Cu2TiV (Pmm2, orthorhombic) | optB86b-vdW | electronic DOS in a window of about ±0.2 eV centered on the Fermi energy: 0.776 states/eV per atom | ⟨v_F⟩: 3.370 10⁵ m/s